With r²SCAN+rVV10, we obtain for Ba4SbTeI2 (P2/m, #10) a formation enthalpy of -1.8 eV atom⁻¹.